Computed values

* beta-Co₂As₂O₇: spin-polarised G₀W₀@HSE06 (with r2SCAN+U's spin-orbit coupling added) conduction band edge spin splitting (HSE06+G0W0 with SOC) 0.00 eV, fundamental gap from one-shot GW on top of HSE06 including spin–orbit effects 4.73 eV, E(lowest empty d) − E_CBM (G₀W₀/HSE06 + SOC) 1.54 eV